Ga1 Na1 S1 Se1 (P3m1), on the lattice of InGaSSe; PBE+D3(BJ); calculated band gap: 0.0 eV
C1 Hf1 N1 Zr1 (P3m1); DFT-PBEsol; calculated band gap: 0.0 eV
Cd1 Hg1 Te5 Zn3 (Cm); DFT-PBEsol; calculated band gap: 0.6 eV
Hg1 S4 Zn3 (P3m1); HSE06@PBE; calculated band gap: 1.7 eV